DFT results

At the HSE06 hybrid DFT level, Ba4PC (P2/m) shows a theoretical band gap E_g of 0.00 eV. At the RS-DDH level, BeCdSSe (Pmm2) shows a theoretical band gap E_g of 2.61 eV.